Simulation summary

- biaxially strained (+3.0%) clean Si(001)-(2×1), reaction SiH2Cl2(g) → SiH2Cl* + Cl* (dissociative adsorption; the two halves go to facing atoms of two dimer rows) at whichever two nearby dimer atoms give the lowest path (bare Si and bare Si), slab model with a 2.51 nm² lateral cell: RPBE//r²SCAN+rVV10 (remark: r2SCAN+rVV10 missed its lab check on barriers; a bare dimer is flat rather than buckled in some state; a barrierless path may exist; on this stretched face a flat dimer may be lower; the surface has already gained unpaired spins) activation barrier relative to the adsorbed state 0.11 eV, effective energy barrier (largest climb from any state to any later state on the path) 0.47 eV
- model SiOCH: methylated a-SiO₂, 2.8 Si-CH₃ nm⁻², 1.4 OH nm⁻², reaction O-H* + HfCp(NMe2)3 → O-Hf(NMe2)3* + CpH (HfCp(NMe2)3 = (cyclopentadienyl)tris(dimethylamido)hafnium), 1.45 nm² of surface per supercell: optB88-vdW//r²SCAN+rVV10 (remark: r2SCAN+rVV10 missed its lab check on barriers; one patch of a glass that a learned potential made; the slab may have a lower form) activation energy from the adsorbed state 1.03 eV, ETS relative to the separated reactants -0.16 eV
- otherwise H-covered Si(110), reaction F* + H* → HF(g) (recombinative desorption) at two bonded surface atoms (Ge-F and Ge-H), 1.25 nm² cell: r²SCAN+rVV10 (remark: this method missed its lab check on barriers) activation energy 2.13 eV, reverse barrier height with respect to the products in their adsorbed state 0.47 eV